Formula	Case	Theory	Remark	Result
amorphous Al₂O₃ film surface carrying 7.2 fluorine atoms per nm²	ligand transfer F* + SiCl3(CH3) → Cl* + SiFCl2(CH3), which hands Cl to a top Al atom (originally bonded to 2 O and 2 F), in-plane supercell area: 1.11 nm2	r²SCAN+rVV10	one patch of a glass that a learned potential made; the surface is metastable, as it has a lower form	Cl-Al distance at the transition state (a bond that the reaction forms) 2.34 Å; Si-F distance at the transition state (a bond that the reaction forms) 2.04 Å; Si-Cl distance at the transition state (a bond that the reaction breaks) 2.21 Å; F-Al distance at the transition state (a bond that the reaction breaks) 1.78 Å; lower bound on the transition state's imaginary frequency 30 cm-1
(011̄2) face of α-AlF₃ after addition of one AlF₃ formula unit	ligand transfer F* + NbCl5 → Cl* + NbFCl4, which hands Cl to the added Al atom (originally bonded to 5 F), in-plane supercell area: 1.92 nm2	r²SCAN+rVV10	-	Cl-Al distance at the transition state (a bond that the reaction forms) 2.15 Å; Nb-F distance at the transition state (a bond that the reaction forms) 1.94 Å; Nb-Cl distance at the transition state (a bond that the reaction breaks) 2.79 Å; F-Al distance at the transition state (a bond that the reaction breaks) 2.37 Å; lower bound on the transition state's imaginary frequency 78 cm-1